{"formula": "CdZnSSe", "sg": "Pmm2, #25", "case": "+1.5% biaxial strain in the (100) plane", "xc": "PBEsol", "longest Cd bond length in the first coordination shell [angstrom]": 2.624, "out-of-plane strain ε⊥ for the (100) orientation [%]": -1.287}
{"formula": "ordered CdS0.6Se0.4", "sg": "Cm, #8", "case": "+3% biaxial strain in the (001) plane", "xc": "PBE", "longest Cd bond length in the first coordination shell [angstrom]": 2.714, "out-of-plane strain ε⊥ for the (001) orientation [%]": -3.667}